First-principles data

*CH₃C(CH₂)OH → *CH₃C(CH)OH + *H over Ir(111)
functional: optB88-vdW//rev-vdW-DF2
remark: not checked against measurements
energy change of the surface reaction, each species adsorbed on its own: 0.04 eV

otherwise hydrogen-terminated silicon (001)-2×1 surface in which the first atom shares its dimer with one phosphorus atom, reaction Cl* + H* → HCl(g) (recombinative desorption) at neighbouring atoms of two dimers in one row (Si-Cl and Si-H), bare P (no H), cell area 2.36 nm²
functional: rev-vdW-DF2//r²SCAN+rVV10
remark: not checked against measurements
reaction energy to the separated products: 3.14 eV

the reaction Al(Cp)* → Al* + (Cp)* on Al-terminated θ-CuAl2(001) precovered with 10.9 Al per nm², 1.46 nm² cell
functional: RPBE//rev-vdW-DF2
remark: this method puts whole depositions too far uphill; the surface itself rearranges; an adsorbed state may be short-lived
energy change of the surface reaction, each species adsorbed on its own: 0.04 eV

reaction Ni(tmeda)Cl2* → Ni(tmeda)Cl* + Cl* on Ni/Si-terminated NiSi(111), tmeda: tetramethylethylenediamine
functional: optB88-vdW//rev-vdW-DF2
remark: this method puts whole depositions too far uphill
energy change of the surface reaction, each species adsorbed on its own: -1.95 eV

surface reaction CH₂CNC_ads → CH₂C_ads + CN_ads on RuAl(100), Al termination
functional: rev-vdW-DF2
remark: not checked against measurements
energy change of the surface reaction, each species adsorbed on its own: -0.19 eV

(0001)-oriented 4H-SiC whose topmost Si atoms each carry one chemisorbed H, reaction Si-H* + aniline → Si-NHPh* + H2, 0.98 nm² supercell
functional: r²SCAN+rVV10
remark: not checked against measurements; on the hexagonally stacked one of this polytype's two terraces
reaction energy with the products still adsorbed, referenced to the separated reactants: -0.33 eV
overall reaction energy, separated reactants to separated products: -0.29 eV
desorption energy of the gaseous by-product: 0.05 eV

the reaction MoOF3* → MoOF2* + F* on Mo(321)
functional: optB88-vdW//rev-vdW-DF2
remark: this method puts whole depositions too far uphill
energy change of the surface reaction, each species adsorbed on its own: -0.75 eV

amorphous SiO2 with 4.1 OH per nm², reaction O-H* + Ru(tmm)(CO)3 → O-Ru(CO)3(tmm·H)* (Ru(tmm)(CO)3 = tricarbonyl(trimethylenemethane)ruthenium) at a full inhibitor layer of butyl(dimethylamino)dimethylsilane (bound by SiMe2(nBu)(NMe2) + H* → SiC6H15* + C2H7N; 2.1 per nm²), 1.45 nm² cell
functional: rev-vdW-DF2//r²SCAN+rVV10
remark: not checked against measurements; one patch of a glass that a learned potential made; the slab has a lower form
reaction energy with the products still adsorbed, referenced to the separated reactants: 0.42 eV

the reaction TiI4* + H* → TiI3* + HI* on N/Ti-terminated TiN(100)
functional: RPBE//rev-vdW-DF2
remark: this method puts whole depositions too far uphill; an adsorbed state has a lower form, perhaps behind a barrier
energy change of the surface reaction, each species adsorbed on its own: 0.39 eV

bare W(110), reaction Hf(OiPr)4 → Hf(OiPr)3* + OiPr* (Hf(OiPr)4 = tetraisopropoxohafnium) at a full inhibitor layer of acetylacetone (enol) (bound by Hacac → C5H7O2* + ½ H2; 2.7 per nm²), less one molecule per cell,, 1.48 nm² cell
functional: optB88-vdW//r²SCAN+rVV10
remark: not checked against measurements
reaction energy with the products still adsorbed, referenced to the separated reactants: -1.51 eV

the reaction Al(CH3)2* + RhCl3* → Al(CH3)2Cl* + RhCl2* on Al/Rh-terminated RhAl(110)
functional: optB88-vdW//rev-vdW-DF2
remark: this method puts whole depositions too far uphill
energy change of the surface reaction, each species adsorbed on its own: -1.06 eV

a-HfO₂ with an OH site density of 6.7 sites/nm², reaction O-[C3H9Si]* + Hf(MeCp)2Me2 → O-Hf(MeCp)2Me* + [C3H9Si]Me (Hf(MeCp)2Me2 = dimethylbis(methylcyclopentadienyl)hafnium) at a full inhibitor layer of (dimethylamino)trimethylsilane (bound by SiMe3(NMe2) + H* → SiC3H9* + C2H7N; 2.5 per nm²), less one molecule per cell,, 1.19 nm² supercell
functional: r²SCAN+rVV10
remark: not checked against measurements; one patch of a glass that a learned potential made
reaction energy with the products still adsorbed, referenced to the separated reactants: 0.04 eV
overall reaction energy, separated reactants to separated products: -1.05 eV

reaction Mo(N(CH3)2)* + H* → Mo* + HN(CH3)2* on Si-terminated tetragonal MoSi2(112)
functional: optB88-vdW//rev-vdW-DF2
remark: this method puts whole depositions too far uphill
energy change of the surface reaction, each species adsorbed on its own: 0.73 eV

otherwise H-covered Si(001)-2×1, strained by −1.5% in its plane, reaction Cl* + H* → HCl(g) (recombinative desorption; both atoms leave one Si atom) with both atoms from the first of two neighbouring top atoms that aren't dimerised (SiH-Cl and SiH-H), 2.29 nm² cell
functional: r²SCAN+rVV10
remark: not checked against measurements
reaction energy to the separated products: 2.42 eV
reaction energy to the adsorbed products, before desorption: 2.13 eV
desorption energy of the gaseous product: 0.29 eV

loss of one I atom from adsorbed CH₃I to the Al/Ni-terminated NiAl(110) surface, leaving CH₃* and I*
functional: rev-vdW-DF2
remark: not checked against measurements
energy change of the surface reaction, each species adsorbed on its own: -1.00 eV

amorphous Si₃₆N₂₂C₂₈H₅₄ (SiCN:H, [H] = 39 at.%), reaction Si-CH3 + HCl → Si-Cl + CH4 of one molecule with one Si-CH3 bond, local environment of one bond selected as typical: 1.87 Å long, 1 H and 3 C on the attacked Si, 3 H and 1 Si on the outgoing C, whose other bonds lie at 105°, 113° and 114° to it
functional: r²SCAN+rVV10
remark: this method missed its lab check on reaction energies; the glass is a bond-switching model
reaction energy ΔE (from the isolated molecule and bare glass, byproduct released as gas, negative if favorable): -1.22 eV